[r2SCAN] LaMnCoSi2 (I-4m2), (001) facet, outermost layer half a layer of La, subsurface Si: work function = 1.93 eV
[r2SCAN] PrAgPb (P63mc), (10-12) facet, outermost layer half a layer of Ag, subsurface Pb: work function = 3.83 eV
[r2SCAN+rVV10] SrPtSb (P-6m2), (0001) surface, ending in PtSb over Sr: work function = 5.13 eV
[r2SCAN] LiSr2Si3 (Fddd), (001) facet, outermost layer LiSi3, subsurface 2 Sr: work function = 4.06 eV
[r2SCAN] TaFeP (Pnma), (100) facet, outermost layer Fe, subsurface P: work function = 4.58 eV
[r2SCAN] Nb9PdAs7 (P-6), (21-30) surface, ending in Nb (out of Nb2As) over As: work function = 4.14 eV
[r2SCAN+rVV10] Bi2In2Te5 (P-3m1), (10-11) facet, outermost layer half a layer of Te, subsurface Te and Te: work function = 4.72 eV
[r2SCAN] Y2AuAl6Si4 (R-3m), (10-14) facet, outermost layer Si, subsurface YAl2: work function = 4.11 eV
[r2SCAN] YPt2Si (Pnma), (010) surface, ending in half a plane of Pt over YSi: work function = 3.88 eV
[r2SCAN] Co3Pt5 (Cmmm), (110) facet, outermost layer half a layer of CoPt, subsurface CoPt and CoPt: work function = 4.78 eV
[r2SCAN] Sr3CaRhO6 (R-3c), (02-21) surface, ending in O over SrCaO (out of SrCaO2) and O: work function = 3.37 eV
[r2SCAN] SmPd2Ge2 (I4/mmm), (101) facet, outermost layer Pd, subsurface Ge: work function = 4.81 eV
[r2SCAN] YMgAu2 (Fm-3m), (111) facet, outermost layer Au, subsurface Y: work function = 3.81 eV
[r2SCAN] LaAgAs2 (Pbcm), (010) facet, outermost layer half a layer of La, subsurface 4 As: work function = 2.43 eV
[r2SCAN] CoNi4 (R-3m), (0001) facet, outermost layer Ni, subsurface Ni and Co: work function = 4.93 eV
[r2SCAN] TiRhIrZn (F-43m), (110) surface, ending in TiRhIrZn over TiRhIrZn: work function = 4.66 eV